Simulation summary

According to HSE06, Nb2W5 (R-3m) has an electronic density of states near the Fermi level (within about 0.2 eV) of 0.337 states/eV per atom.

According to MS1, Ti4Mo (I4/m) has an electronic density of states near the Fermi level (within about 0.2 eV) of 1.513 states/eV per atom.

At the rev-vdW-DF2 level, the (1 1 0) face of Pt3Cu2 (#83) (film 8.6 angstroms in thickness) shows an electronic density of states near the Fermi level (within about 0.2 eV) of 1.019 states/eV per atom.

According to PBEsol, the (1 0 0) face of KAgF5 (#12) (film 8.5 angstroms in thickness) has an electronic density of states near the Fermi level (within about 0.2 eV) of 0.073 states/eV per atom.

At the v2-sregTM level, Ta3Nb5 (#123) shows an electronic density of states near the Fermi level (within about 0.2 eV) of 1.432 states/eV per atom.

According to AM05, the (1 0 0) face of HfRhNiZn (#119) (film 8.1 angstroms in thickness) has an electronic density of states near the Fermi level (within about 0.2 eV) of 0.587 states/eV per atom.

At the r2SCAN level, the (1 1 0) face of Heusler ErPd2In (film 9.4 angstroms in thickness) shows an electronic density of states near the Fermi level (within about 0.2 eV) of 1.216 states/eV per atom, an electron spin polarization in an energy window around E_F of -60.79 % and a largest single-site spin moment (m_max) of 2.915 μB.

At the LDA level, the (010) surface of Nb5Al (Cmmm) (13.6 Å film) shows an electronic density of states near the Fermi level (within about 0.2 eV) of 1.036 states/eV per atom.

At the BEEF-vdW level, the (11-20) face of Mg4Pd2GaAl (#187) (film 8.8 angstroms in thickness) (remark: doubtful) shows an electronic density of states near the Fermi level (within about 0.2 eV) of 0.540 states/eV per atom.

At the HSE06 level, TiPdAu (#107) shows an electronic density of states near the Fermi level (within about 0.2 eV) of 0.338 states/eV per atom and an average v_F of 5.251 10⁵ m/s.

According to r2SCAN, ScRhCoIn (#216) has an electronic density of states near the Fermi level (within about 0.2 eV) of 0.265 states/eV per atom and an average v_F of 3.671 10⁵ m/s.

At the LDA level, the (100) surface of CaAg2GeSi (I4mm) (4.3 Å film) shows an electronic density of states near the Fermi level (within about 0.2 eV) of 0.565 states/eV per atom.